{"compound": "CaHfSiO5", "space_group": "C2/c, monoclinic", "system": "lutetium-on-calcium substitution, 25% Lu substitution", "method": "r2SCAN", "remark": "doubtful: the moment doesn't fit the electron count, so bands are partly filled on this k-mesh", "net spin moment of the cell [μB]": 0.552, "largest spin moment on one atom [μB]": 0.050}
{"compound": "AgCuZn2", "space_group": "I-4m2", "system": "(100) surface, 7.4 Å film", "method": "HSE06", "remark": "doubtful: it includes the strain energy of another functional's geometry", "surface energy [J/m2]": 1.1}
{"compound": "Nb2WCN2", "space_group": "P-6m2, hexagonal", "method": "HSE06", "calculated band gap [eV]": 0.0}
{"compound": "Y2ScIn3Se6", "space_group": "C2/m", "method": "r2SCAN+rVV10", "remark": "doubtful", "electron effective mass [m_e]": 1.44}
{"compound": "MnV2S6", "space_group": "C2/m, monoclinic", "method": "r2SCAN+D3(BJ)", "remark": "doubtful: it includes the strain energy of another functional's geometry", "formation energy [eV/atom]": -0.9}
{"compound": "In5Al2SiSb6", "space_group": "P1", "system": "close pair", "method": "r2SCAN", "lattice constant a [Å]": 7.810, "lattice constant b [Å]": 7.782, "lattice constant c [Å]": 16.15, "shortest distance between the two Si atoms [Å]": 4.422}
{"compound": "BaAg5Zn2 (010)", "space_group": "Immm, orthorhombic", "system": "11.4-Å-thick slab", "method": "PET-OMAD-S (machine-learned potential)", "surface energy [J/m2]": 0.9}
{"compound": "SrZn2Sb2O8", "space_group": "P-3, trigonal", "method": "PBEsol", "formation energy [eV/atom]": -1.6}
{"compound": "VPt2Se6", "space_group": "P-31m, trigonal", "system": "indium-on-platinum substitution, 25% In substitution", "method": "LDA", "density of states within about 0.4 eV of the Fermi level [states/eV per atom]": 0.559, "spin polarisation near the Fermi level [%]": 45.56, "net spin moment of the cell [μB]": 2.189, "largest spin moment on one atom [μB]": 1.513}
{"compound": "BiSbS3", "space_group": "C2/m", "system": "sheet, 2 layers", "method": "PBEsol+D3(BJ)", "calculated band gap [eV]": 1.0}
{"compound": "RuCo2NiAl4", "space_group": "P4/mmm, tetragonal", "method": "r2SCAN", "density of states within about 0.4 eV of the Fermi level [states/eV per atom]": 0.359, "spin polarisation near the Fermi level [%]": 5.81, "largest spin moment on one atom [μB]": 0.614}
{"compound": "Al3NP2", "space_group": "P-4m2, tetragonal", "system": "oxygen-on-phosphorus substitution (site 3 of 3), substitution level 1/16", "method": "r2SCAN", "lattice constant a [Å]": 3.598, "lattice constant c [Å]": 14.92, "mean distance from the doped site to its 4 nearest neighbours [Å]": 2.065, "change in volume per atom [%]": -2.527}
{"compound": "HfTi2In", "space_group": "P4/mmm, tetragonal", "system": "lead-on-indium substitution, substitution level 1/8", "method": "HSE06", "density of states within about 0.4 eV of the Fermi level [states/eV per atom]": 0.816}
{"compound": "Pd7CuAs2", "space_group": "I4/mmm, tetragonal", "system": "lead-on-arsenic substitution, substitution level 1/6", "method": "MS-B86bl", "remark": "doubtful: it includes the strain energy of another functional's geometry", "substitution energy [eV]": 1.3}
{"compound": "Lu3Pd4", "space_group": "R-3, rhombohedral", "system": "neutral lutetium vacancy, periodic cell with 28 atoms", "method": "PBEsol", "density of states within about 0.4 eV of the Fermi level [states/eV per atom]": 0.446}
{"compound": "Ti3Mn3Cr2", "space_group": "R-3m", "method": "mTASK", "density of states within about 0.4 eV of the Fermi level [states/eV per atom]": 0.875}
{"compound": "Al6PAs2Sb3", "space_group": "Cm", "method": "MACE-MPA-0 (machine-learned potential)", "formation energy [eV/atom]": -0.3}
{"compound": "NaBH3", "space_group": "P-1, triclinic", "system": "lithium-on-sodium substitution, substitution level 1/12", "method": "SevenNet-0+D3(BJ) (machine-learned potential)", "substitution energy [eV]": 0.0}
{"compound": "Mn3Si2Te6", "space_group": "P-31c, trigonal", "system": "neutral manganese vacancy (site 2 of 2), 44-atom simulation cell, with respect to the elemental phases", "method": "PBEsol", "remark": "not the ground state", "formation energy [eV]": -0.3}
{"compound": "SrNb2O6", "space_group": "C2/m, monoclinic", "system": "chlorine-on-oxygen substitution (site 1 of 3), substitution level 1/18", "method": "r2SCAN", "remark": "doubtful: two programs disagree under PBEsol", "largest spin moment on one atom [μB]": 0.727}
{"compound": "Fe3Co8Ni2", "space_group": "C2/m, monoclinic", "method": "SCAN+rVV10", "remark": "doubtful: it includes the strain energy of another functional's geometry", "formation energy [eV/atom]": -0.1}
{"compound": "4H(a)-TaSe2", "system": "two-dimensional structure, 4L", "method": "rVV10", "density of states within about 0.2 eV of the Fermi level [states/eV per atom]": 0.845}
{"compound": "Pt4Pd5Ge4", "space_group": "I4/m", "system": "(101) surface, 3.7 Å film", "method": "HSE06", "remark": "doubtful: it includes the strain energy of another functional's geometry", "surface energy [J/m2]": 1.4}
{"compound": "Cs2TeCl4Br2 (100)", "space_group": "I4/mmm, tetragonal", "system": "11.3-Å-thick slab", "method": "HSE06", "mean distance to the nearest neighbour [Å]": 2.830, "distance between the film's outermost nuclei [Å]": 11.25, "shortest distance between two atoms [Å]": 2.497}